First-principles data

Calculations on PtCo5Al6 (Cmmm) with PBEsol yield a net moment of 0.1 μB/atom.